Calculated properties

- omega-Nb (P6/mmm): r²SCAN (remark: doubtful: the average over energy may be far from the value at the Fermi level itself, and can even change the other way) average DOS within approximately ±0.2 eV of the Fermi level 0.929 states/eV per atom